Simulation summary

formula; case; theory; remark; log10(reaction probability per collision from the gas) at 300 °C, site blocking by the layer ignored
reaction Rh(acac)3* → Rh(CH3C(O)CHC(CH2)O)(acac)2* + H* on Rh(111) precovered with 3.8 NH per nm²; 1.57 nm² cell, acac: acetylacetonate; harmonic transition-state theory on r2SCAN+rVV10//rev-vdW-DF2; "the same calculation in rev-vdW-DF2 missed its lab check on clean surfaces' barriers; any barrier to entering the layer is left out; the slab's lower magnetic state isn't used; may be too fast, as any rise to the separated fragments isn't counted"; 0.0